{"formula": "CdSnTe2", "sg": "P4/mmm", "xc": "RPA@r2SCAN", "energy of mixing ΔE_mix (reference states: SnTe and CdTe, both in space group Fm-3m) [meV atom⁻¹]": -5.152}